First-principles data

| crystal | symmetry | method | volume per atom [Å³ per atom] |
|---|---|---|---|
| hexagonal K10N3Cl | P-6m2 | PET-OMAD-S (machine-learned potential) | 35.2 |
| monoclinic GaIn2SbN4 | Cm | PBE | 15.5 |
| Al4ZrC4 | P-3m1 | PET-OMat-S (machine-learned potential) | 11.9 |
| trigonal Nb4Cr2C3 | P-3m1 | PET-OMat-S (machine-learned potential) | 12.9 |